According to HISS, the (11-20) surface of PbTe in P63/mmc (9.0 Å film) has a computed energy band gap of 1.17 eV. Measurements on bulk PbTe (NaCl type, Fm-3m) find a band gap of 0.29 eV (at L).
At the HSEsol level, the (001) RhPt8Al2 surface in C2/m (film thickness 5.9 Å) shows a computed energy band gap of 0.00 eV.
According to HISS, Zn2GaMg in P-1 has a computed energy band gap of 0.00 eV.
At the PBEsol level, the (11-20) Ni2CuAl2 surface in P3m1 (film thickness 7.9 Å) shows a computed energy band gap of 0.00 eV.
According to HSE06, the (010) surface of Sc6Te3SeS2 in C2/m (11.6 Å film) has a computed energy band gap of 0.00 eV.
At the HSE06 level, LiCeCu2P2 in P-3m1 shows a computed energy band gap of 0.00 eV.
At the HSE12 level, a sheet of TlAsS2 in P-1 (1 layer) shows a computed energy band gap of 2.30 eV. As measured, bulk TlAsS2 (lorandite, P21/c) has a band gap of 1.8 eV.
According to HSE06, Co2InAg3Cu4 in Amm2 has a computed energy band gap of 0.00 eV.
At the HSE06 level, Ba3Zn2Sn2Pb2 in Cm shows a computed energy band gap of 0.00 eV.
At the HSE06 level, the (010) TiSi3C4 surface in Cm (film thickness 6.3 Å) shows a computed energy band gap of 2.09 eV.
At the HSE06 level, the (11-20) surface of Ti6GaC in R-3 (11.6 Å film) shows a computed energy band gap of 0.00 eV.
According to HSE12, the (100) BaMg5Ga2 surface in Immm (film thickness 11.2 Å) has a computed energy band gap of 0.00 eV.
At the r2SCAN level, the (100) CaLa2As2 surface in P4/mbm (film thickness 4.0 Å) shows a computed energy band gap of 0.00 eV.
At the r2SCAN+D3(BJ)-ATM level, the (100) strontium dioxide surface in Immm (film thickness 6.3 Å) shows a computed energy band gap of 1.92 eV.
According to WC, the (100) ZrRhAu surface in I4mm (film thickness 8.5 Å) has a computed energy band gap of 0.00 eV.
According to HSE06, the (110) Rb2MgCdF6 surface in Fm-3m (film thickness 11.9 Å) has a computed energy band gap of 5.01 eV.
At the HSE06 level, the (10-10) Pd3Au3Ga2 surface in P-62m (film thickness 12.2 Å) shows a computed energy band gap of 0.00 eV.
At the r2SCAN+D3(BJ) level, a nanosheet of LiH2N in C2/c (3-layer slab) shows a computed energy band gap of 3.25 eV.
According to HSE06, the (100) In3Al2PAs4 surface in Imm2 (film thickness 8.3 Å) has a computed energy band gap of 1.70 eV.
At the PBEsol level, the (010) rubidium bisulfide surface in P2_1/m (film thickness 20.2 Å) shows a computed energy band gap of 2.95 eV.
According to HSE06, the (100) surface of Nb2Fe in I4/mcm (6.0 Å film) has a computed energy band gap of 0.00 eV.
According to HSE06, the (100) La4SnSe3 surface in I4/mmm (film thickness 15.4 Å) has a computed energy band gap of 0.00 eV.
According to PBEsol, a (0001) film of NbNi3 (about 13 Å thick) has a computed energy band gap of 0.00 eV.
At the TM level, RaCd2As2 in P-3m1 shows a computed energy band gap of 0.19 eV.
At the LDA level, the (110) TiRuIrAl surface in F-43m (film thickness 10.7 Å) shows a computed energy band gap of 0.00 eV.
According to HSE06, the (10-10) Sr2Au3Ga6 surface in P-62m (film thickness 13.6 Å) has a computed energy band gap of 0.00 eV.
According to v2-sregTM, scheelite-type barium molybdate(VI) has a computed energy band gap of 4.36 eV. In the lab, it shows an optical gap of 4.47 eV (scheelite, powder, ball-milled 30 min at 850 rpm, crystallite size 27 nm, UV-Vis absorption).
At the r2SCAN+SOC level, Nb5Al in Cmmm shows a computed energy band gap of 0.00 eV.
At the HSE06 level, the (10-11) alpha-quartz germanium(IV) oxide surface (film thickness 6.9 Å) shows a computed energy band gap of 3.42 eV. When bulk GeO2 (hexagonal, quartz type, P3121) is measured, the band gap is 6.6 eV.
At the optPBE-vdW level, Ga3Al2P3Sb2 in Imm2 shows a computed energy band gap of 0.51 eV.
According to HSE06, the (10-10) YCuPb surface in P6_3mc (film thickness 11.8 Å) has a computed energy band gap of 0.00 eV.
According to HSE06, the (110) surface of ZrAuIn in F-43m (15.9 Å film) has a computed energy band gap of 0.00 eV.